Within r2SCAN, the Mn_Ga–Si_Ga center in GaN (gallium nitride) (charge 0, Cs symmetry, local vibrational mode: the 2nd highest of 8) (remark: may lie within the host's longitudinal optical band) is found to have an isotopic shift Δν in the harmonic approximation (³⁰Si relative to ²⁸Si at the Si atom of the defect) of -5.6 1/cm and a change in harmonic vibrational frequency upon ¹⁵N labeling of one ¹⁴N located 1.78 Å from the Si of the defect of -2.5 1/cm.
Within r2SCAN, the F_O–Sn_Si center in α-quartz silica (charge 0, C1 symmetry, local vibrational mode: the only one, mainly a stretch of Si-F, in a phonon gap) (remark: its lab check passed, but had no case like this) is found to have a change in harmonic wavenumber when one silicon-28 atom 1.58 Å from the defect's fluorine is replaced by silicon-30 of -13.4 1/cm.
N_Se in ZnSe (zinc selenide) (charge -1, Td symmetry, local vibrational mode: the only one, 3-fold degenerate) was studied in r2SCAN, where its harmonic ¹⁴N → ¹⁵N isotope shift for the defect N atom equals -16.9 1/cm.
Within r2SCAN, N_Te in ZnTe (zinc telluride) (charge -1, Td symmetry, local vibrational mode: the highest of 2, 3-fold degenerate) is found to have a harmonic ¹⁴N → ¹⁵N isotope shift for the defect N atom of -15.9 1/cm.
The Si_La–V_La center in A-type lanthanum oxide (charge -2, C1 but nearly Cs symmetry, local vibrational mode: the 4th highest of 5) was studied in r2SCAN (remark: its lab check passed, but had no case like this), where its isotopic shift Δν in the harmonic approximation (³⁰Si relative to ²⁸Si at the Si atom of the defect) equals -4.9 1/cm.
The Sc_Si–F_i center in 4H-silicon carbide in No. 186 (4H polytype, charge 0, C1 symmetry, local vibrational mode: the only one, mainly a stretch of C-F) was studied in r2SCAN, where its ¹²C→¹³C isotope shift of the harmonic frequency for one C atom 1.43 Å from the defect's F equals -14.9 1/cm.
Ge on In's site next to N on O's site in bixbyite In2O3 in Ia-3 (charge +3, C1 symmetry, local vibrational mode: the highest of 2, mainly a stretch of O-N) was studied in r2SCAN (remark: its lab check passed, but had no case like this), where its harmonic ¹⁴N → ¹⁵N isotope shift for the defect N atom equals -18.7 1/cm and its harmonic wavenumber shift Δν for ¹⁸O-for-¹⁶O substitution at one oxygen atom 1.36 Å from the defect's nitrogen equals -29.1 1/cm.
The N_O–V_O center in ZnO (zinc oxide) (charge +1, Cs symmetry, local vibrational mode: the highest of 3 found about its light atoms) was studied in r2SCAN (remark: its lab check passed, but had no case like this), where its harmonic ¹⁴N → ¹⁵N isotope shift for the defect N atom equals -20.8 1/cm.
Mg on Ti's site next to interstitial H in anatase TiO2 in I41/amd (charge -1, C1 but nearly Cs symmetry, local vibrational mode: the 2nd highest of 2, a bend or wag of H across its bond to O) was studied in r2SCAN, where its harmonic wavenumber shift Δν for ¹⁸O-for-¹⁶O substitution at one oxygen atom 0.97 Å from the defect's hydrogen equals -2.7 1/cm.
Within r2SCAN, the Mg_In–O_P center in InP (indium phosphide) (charge 0, C3v symmetry, local vibrational mode: the 3rd highest of 4, shared by the defect's Mg and O, in a phonon gap) (remark: its lab check passed, but had no case like this) is found to have a Δω_harm (¹⁶O → ¹⁸O at the defect O) of -1.3 1/cm and a Δω_harm (²⁴Mg → ²⁶Mg at the defect Mg) of -3.9 1/cm.
Within r2SCAN, Si_Y in bixbyite yttrium oxide (charge +2, C1 but nearly C2 symmetry, local vibrational mode: the 2nd highest of 4) (remark: its lab check passed, but had no case like this) is found to have an isotopic shift Δν in the harmonic approximation (³⁰Si relative to ²⁸Si at the Si atom of the defect) of -9.3 1/cm and a harmonic wavenumber shift Δν for ¹⁸O-for-¹⁶O substitution at one oxygen atom 1.69 Å from the defect's silicon of -3.6 1/cm.
The O_P–V_Ga center in GaP (gallium phosphide) (charge -2, C3v symmetry, local vibrational mode: the highest of 2, 2-fold degenerate) was studied in r2SCAN (remark: the cell may be too small), where its Δω_harm (¹⁶O → ¹⁸O at the defect O) equals -20.7 1/cm.
The N_As–Si_As center in GaAs (gallium arsenide) (charge -1, Cs symmetry, local vibrational mode: the highest of 6) was studied in r2SCAN, where its harmonic ¹⁴N → ¹⁵N isotope shift for the defect N atom equals -14.6 1/cm.
C on Ge's site next to interstitial F in diamond-cubic Ge in Fd-3m (at the measured lattice, charge -1, C2v symmetry, local vibrational mode: the 2nd highest of 3) was studied in r2SCAN (remark: the cell may be too small), where its harmonic isotopic shift Δν relative to ¹²C on ¹³C labeling of the defect's C atom equals -19.3 1/cm.
Within r2SCAN, the Ge_C–C_i center in C (carbon) in No. 227 (charge -2, Cs symmetry, local vibrational mode: the 2nd highest of 5 found about its light atoms) (remark: the defect has a further local mode, which wasn't calculated) is found to have a harmonic isotopic shift Δν relative to ¹²C on ¹³C labeling of the defect's C atom of -37.1 1/cm.
The Si_As–H_i center in zinc-blende boron arsenide (charge 0, Cs symmetry, local vibrational mode: the 3rd highest of 9) was studied in r2SCAN, where its isotopic shift Δν in the harmonic approximation (³⁰Si relative to ²⁸Si at the Si atom of the defect) equals -5.2 1/cm.